Cs2HgPo2 (space group P-1) was studied in hybrid DFT (HSE06), where its calculated band gap Eg equals 1.46 eV.
Within SCAN, Pd2Co3In3 (space group P-62m) is found to have a density of states within about 0.2 eV of the Fermi energy of 0.486 states/eV per atom, a spin polarisation of the electronic states near the Fermi level of -27.16 % and a largest single-site spin moment (m_max) of 1.723 Bohr magnetons.
Within DFT (PBEsol), Mn2Fe2PdCo (space group P2/m) (remark: doubtful; without LO-TO splitting) is found to have a highest optical phonon frequency at Γ of 311 cm-1.
Within DFT (r2SCAN), Ba2P (space group Fm-3m) is found to have a B0 of 32 GPa.
Within DFT (PBEsol), RhAu3 (space group Pm-3m) is found to have a cell volume per atom of 16.1 Å³ per atom.
Within hybrid DFT (HSE06), AgCu2SbTe4 (space group I-42m) (remark: doubtful) is found to have a calculated minimum direct band gap of 0.366 eV.
Within SCAN+rVV10, Ti3AgN (space group P6_3/mmc) is found to have a density of states within about 0.2 eV of the Fermi energy of 0.777 states/eV per atom.
Within MACE-MPA-0 (machine-learned potential), Ti4SiGe3Te4 (space group I-42m) is found to have a B0 of 81 GPa.